According to HSE06-D3(BJ)//r2SCAN+rVV10, the reaction O-H* + Mo(cht)(CO)3 → O-Mo(CO)3(cht·H)* (Mo(cht)(CO)3 = tricarbonyl(cycloheptatriene)molybdenum) on amorphous MoO₃ with 4.1 OH/nm² (model of the native oxide on Mo) (1.46 nm² supercell) (remark: not checked against measurements; one patch of a glass that a learned potential made) has an energy change from isolated reactants to adsorbed products, surface annealed of -0.92 eV.